- clean Mo(110), Mo(CO)6 adsorbed on a full inhibitor layer of diethyl sulfide (bound by Et2S → C2H5S* + C2H5*; 2.6 per nm²), less one molecule per cell,, supercell area of 1.54 nm²: r2SCAN+rVV10 (remark: the adsorbed molecule has taken so much charge that it has all but reacted; the inhibitors move aside, over an unknown barrier; the reference layer relaxed to a lower form) shortest distance from the molecule's C to the surface's Mo 2.01 Å, height of the precursor's Mo above the undisturbed layer's top heavy atom -1.3 Å, net Bader charge of the adsorbed molecule -3.67 e